{"compound": "Sc4GaSiO", "space_group": "Cmcm", "method": "DFT (r2SCAN)", "nearest neighbours (Sc–O) [Å]": 2.08, "nearest neighbours (Sc–Ga) [Å]": 2.81, "nearest neighbours (Sc–Si) [Å]": 2.81}
{"compound": "LaAgOS", "space_group": "Pcca", "method": "DFT (r2SCAN)", "energy above hull [meV/atom]": 0.0, "cohesive energy [eV/atom]": 5.38, "density [g/cm³]": 6.33, "lab value": "LaAgOS (P4/nmm): density = 6.3 g/cm³ (directly measured, not from X-ray cell, measured density)"}
{"compound": "VMnRuSi", "space_group": "F-43m", "method": "DFT (r2SCAN)", "bulk over shear modulus": 1.94, "longitudinal sound speed [km/s]": 7.59, "transverse sound speed [km/s]": 4.20, "mean sound speed [km/s]": 4.67, "Debye temperature [K]": 609, "minimum lattice thermal conductivity [W/(m K)]": 1.7}
{"compound": "intermetallic Ag2Au3", "space_group": "C2/m", "method": "DFT (r2SCAN)", "interband ε2 (3 eV)": 5.8, "interband ε2 (5 eV)": 4.3}
{"compound": "SrPrIO6", "space_group": "P-31c", "method": "DFT (r2SCAN)", "remark": "4f levels left out", "energy above hull [meV/atom]": 76, "density [g/cm³]": 5.28, "formation energy with spin-orbit coupling [eV/atom]": -1.968}
{"compound": "Au2SnS3 (gold tin sulfide)", "space_group": "Cmc2_1", "method": "hybrid DFT (HSE06)", "calculated band gap [eV]": 1.99}
{"compound": "intermetallic LaAu6Al", "space_group": "P4/mmm", "method": "DFT (r2SCAN)", "mean Bader charge (La) [e]": 1.74, "mean Bader charge (Au) [e]": -0.64, "mean Bader charge (Al) [e]": 2.08}
{"compound": "Nb2GeB", "space_group": "P63/mmc", "method": "DFT (r2SCAN)", "unscreened plasma energy of free electrons [eV]": 4.54, "least unscreened plasma energy over polarisations [eV]": 3.44, "lowest plasmon [eV]": 19.54, "sunlight absorbed by an opaque piece [%]": 48, "daylight through a 10 nm film [%]": 23, "width of hyperbolic range [eV]": 0.00}